DFT results

Sn2SrSi2 in P-3m1
functional: r2SCAN meta-GGA
B_0: 44 GPa

zincblende Sn0.5Ge0.5, -3% isotropic strain within the (001) plane
functional: DFT (PBEsol)
B_0: 62 GPa

LiBC in P63/mmc
functional: DFT (PBEsol)
B_0: 156 GPa

ordered Sn0.875Si0.125 in P-43m
functional: DFT (PBEsol)
B_0: 46 GPa

bcc Ta
functional: DFT (PBE)
B_0: 197 GPa
measured: bulk modulus = 196.1 GPa (300 K, from single-crystal elastic constants)

cubic BAs in F-43m, at 16 GPa
functional: DFT (PBEsol)
B_0: 203 GPa
measured: BAs (cubic, F-43m) at ambient pressure: bulk modulus = 148 GPa

ordered Sc0.5In0.5N in P4/mmm, applied [001]–[110] shear of +5.4%
functional: DFT (PBEsol)
B_0: 195 GPa

Ga2PBi in I-42d
functional: PET-OMAD-S (machine-learned potential)
B_0: 55 GPa